| formula | symmetry | case | functional | remark | E_form [eV] |
|---|---|---|---|---|---|
| PtPd2Ni3Si3 | Amm2 | neutral Pt-on-Si antisite (next to 6 Ni, 2 Pd and 1 Pt), 36-atom cell, from the pure elements | PBEsol | - | 4.12 |
| Cu2Mn2AsSb | P4mm | neutral As-on-Sb antisite, 24-atom cell, from the pure elements | LDA | doubtful: it includes the strain energy of another functional's geometry | -0.75 |